Simulation summary

Cr8Mn3CuSe16 in R3m, No. 160 was studied in r²SCAN, where its magnetisation μ_0M equals 0.75 T and its spin polarisation P(E_F) equals 100 %.
VSbSe3 in Pnma was studied in r2SCAN+rVV10, where its magnetisation μ_0M equals 0.20 T.
Within r²SCAN, GaMnMoC in P63mc, No. 186 is found to have a magnetisation μ_0M of 0.49 T and a spin polarisation P(E_F) of -57 %.
UIn2Cl6 in P21/c, No. 14 was studied in r2SCAN+U, where its magnetisation μ_0M equals 0.077 T.
NbCeO4I in C2/m, No. 12 was studied in r²SCAN, where its magnetisation μ_0M equals 0.036 T and its spin polarisation P(E_F) equals 93 %.
In2CeTlCl6 in R3, No. 146 was studied in r2SCAN+U, where its magnetisation μ_0M equals 0.034 T.
Within r²SCAN, Pt3Ni in Pmm2, No. 25 is found to have a magnetisation μ_0M of 0.36 T and a spin polarisation P(E_F) of -39 %.
Within r2SCAN+U, Li5CrBr8 in Cmmm is found to have a magnetisation μ_0M of 0.11 T.
Within r²SCAN, Ir5CrTi2 in Pbam, No. 55 is found to have a magnetisation μ_0M of 0.31 T and a spin polarisation P(E_F) of 20 %.
Within r²SCAN, HfNi15Al4 in P4/mmm is found to have a magnetisation μ_0M of 0.18 T and a spin polarisation P(E_F) of -68 %.
Within r²SCAN, RhCo4 in I4/m, No. 87 is found to have a magnetisation μ_0M of 1.72 T and a spin polarisation P(E_F) of -63 %.
Within r2SCAN+U, Ti10BaO20 in P-1, No. 2 is found to have a magnetisation μ_0M of 0.061 T.
In the lab, Fe0.8Ni0.2 (alloy) shows a saturation moment per atom of 2.22 μB. Within r²SCAN, Fe4Ni in I4/m is found to have a magnetisation μ_0M of 2.40 T and a spin polarisation P(E_F) of -57 %.
Within r2SCAN+U, Eu2CoB2O6 in C2/m, No. 12 is found to have a magnetisation μ_0M of 1.03 T and a spin polarisation P(E_F) of 100 %.
RuIn2K2O6 in C2/m, No. 12 was studied in r²SCAN, where its magnetisation μ_0M equals 0.14 T.
ZrSc3 in P21/m, No. 11 was studied in r²SCAN, where its magnetisation μ_0M equals 0.20 T and its spin polarisation P(E_F) equals -4 %.